Computed values

[HSE06] freestanding 1T-ZrS2 monolayer with one N adatom (remark: a further charge may be stable): q at EF = E_VBM + Eg/2 = 0.00 e, highest accessible stable charge state q = 1 e, lowest accessible stable charge state q = -1 e
[HSE06] ferroelectric lithium metaniobate [R3c, No. 161], Na-on-Nb substitution, μi = μi(pure element) for every species (remark: a hybrid suits this metal reservoir poorly; not checked against measurements): lowest-formation-energy charge state at midgap = -4 e, energy of formation for net charge +3 with the electron chemical potential at the VBM = 5.94 eV, energy of formation for net charge +2 with the electron chemical potential at the VBM = 7.51 eV, energy of formation for net charge +1 with the electron chemical potential at the VBM = 9.14 eV, energy of formation for net charge 0 with the electron chemical potential at the VBM = 10.92 eV, energy of formation for net charge -4 with the electron chemical potential at the VBM = 18.94 eV
[rev-vdW-DF2] free-standing monolayer 2H-MoS2 with Se replacing S next to a vacancy of S in the opposite S plane: q at EF = E_VBM + Eg/2 = 0.00 e
[r2SCAN+rVV10] Mo_W in freestanding 1L WSe2 (2H phase, biaxial strain ε = +4%): q at EF = E_VBM + Eg/2 = 0.00 e
[HSE06] an adatom of Fe on free-standing monolayer 2H-MoSe2: q at EF = E_VBM + Eg/2 = 1 e, highest accessible stable charge state q = 1 e, lowest accessible stable charge state q = 0.00 e
[HSE06] AlInP2 [P-4m2, No. 115], K-on-Al substitution, μi = μi(pure element) for every species (remark: not checked against measurements): lowest-formation-energy charge state at midgap = -2 e, energy of formation for net charge +1 with the electron chemical potential at the VBM = 4.08 eV, energy of formation for net charge -1 with the electron chemical potential at the VBM = 5.01 eV, energy of formation for net charge -2 with the electron chemical potential at the VBM = 6.09 eV
[rev-vdW-DF2] Pt_Se in free-standing monolayer InSe: q at EF = E_VBM + Eg/2 = 0.00 e
[rev-vdW-DF2] Re substitutional at the Sn site of freestanding single-layer 1T-SnS2: q at EF = E_VBM + Eg/2 = 0.00 e
[dielectric-dependent range-separated hybrid r2SCAN] free-standing pentagonal PdS2 ML with Ag on one Pd site: q at EF = E_VBM + Eg/2 = 0.00 e, highest accessible stable charge state q = 1 e, lowest accessible stable charge state q = -1 e
[rev-vdW-DF2] S on As's site in free-standing monolayer arsenene (buckled honeycomb): q at EF = E_VBM + Eg/2 = 0.00 e
[HSE06] an adatom of Pd on free-standing monolayer 1T-HfSe2: q at EF = E_VBM + Eg/2 = 0.00 e, sole stable charge state = 0.00 e
[HSE06] Si adatom on free-standing monolayer MoSi2N4: q at EF = E_VBM + Eg/2 = 0.00 e, highest accessible stable charge state q = 1 e, lowest accessible stable charge state q = 0.00 e